DFT results

strained cells' levels (r2SCAN, without spin-orbit coupling) run on Sb2Se2Te [Pnma], temperature: 600, bands: hse06, carriers: electrons, doping: 19 finished: deformation potential constant E1 for electrons = 2.3 eV
strained cells' levels (r2SCAN, without spin-orbit coupling) run on Au2CuTaTe4 [P-42m], temperature: 600, bands: hse06, carriers: electrons, doping: 19 finished: deformation potential constant E1 for electrons = 1.6 eV
strained cells' levels (r2SCAN, without spin-orbit coupling) run on BiCsO6U [Imma], temperature: 900, bands: hse06, carriers: electrons, doping: 19 finished: deformation potential constant E1 for electrons = 3.7 eV
strained cells' levels (r2SCAN, without spin-orbit coupling) run on C3Lu4 [I-43d], temperature: 600, bands: hse06, carriers: electrons, doping: 19 finished: deformation potential constant E1 for electrons = 3.5 eV
strained cells' levels (r2SCAN, without spin-orbit coupling) run on GaGeNO2 [C2/m], temperature: 300, bands: hse06, carriers: electrons, doping: 19 finished: deformation potential constant E1 for electrons = 9.0 eV
strained cells' levels (r2SCAN, without spin-orbit coupling) run on ordered CdSb0.75As0.25 [P2_1], temperature: 600, bands: hse06, carriers: electrons, doping: 19 finished: deformation potential constant E1 for electrons = 2.5 eV
strained cells' levels (r2SCAN, without spin-orbit coupling) run on Si2Te3 [P1], temperature: 900, bands: hse06, carriers: electrons, doping: 19 finished: deformation potential constant E1 for electrons = 1.1 eV
strained cells' levels (r2SCAN, without spin-orbit coupling) run on spinel O4Rh2Zn, temperature: 900, bands: hse06, carriers: electrons, doping: 19 finished: deformation potential constant E1 for electrons = 3.9 eV
strained cells' levels (r2SCAN, without spin-orbit coupling) run on Sr3LaBi3 [C2] finished: deformation potential constant E1 for electrons = 2.0 eV
strained cells' levels (r2SCAN, without spin-orbit coupling) run on MgHg3As16 [P1], temperature: 600, bands: hse06, carriers: electrons, doping: 19 finished: deformation potential constant E1 for electrons = 1.2 eV
strained cells' levels (r2SCAN, without spin-orbit coupling) run on CdZn3Sb8 [P21], temperature: 600, bands: hse06, carriers: electrons, doping: 19 finished: deformation potential constant E1 for electrons = 1.6 eV
strained cells' levels (r2SCAN, without spin-orbit coupling) run on Ag3Ge3P6Sn2 [I-43m], temperature: 900, bands: hse06, carriers: electrons, doping: 19 finished: deformation potential constant E1 for electrons = 1.9 eV